{"compound": "MnP-type nickel germanide(100) surface", "system": "10.6-Å-thick slab", "method": "r2SCAN+rVV10", "remark": "doubtful: it includes the strain energy of another functional's geometry", "surface formation energy [J m⁻²]": 2.21}
{"compound": "MnCr2S4", "space_group": "Fd-3m", "system": "neutral Cr-on-Mn antisite, 28-atom cell, from the pure elements", "method": "PBE", "remark": "doubtful: it includes the strain energy of another functional's geometry", "defect formation energy [eV]": 0.78}
{"compound": "Al4HfZrC5", "space_group": "R3m", "system": "P substituting for C (site 4 of 5), 1 in 15", "method": "r2SCAN", "a [angstrom]": 3.357, "c lattice constant [angstrom]": 41.63, "average nearest-neighbor distance at the 5-coordinate dopant site [angstrom]": 2.288, "atomic volume change ΔΩ/Ω0 [%]": 3.563}
{"compound": "Ba4Nb2O9", "space_group": "P6_3/m, no. 176", "system": "substitutional Hf impurity at the Nb site, 1 of 4 replaced", "method": "PBEsol", "total spin moment per cell [μB]": 1, "max. atomic spin moment ms [μB]": 0.120}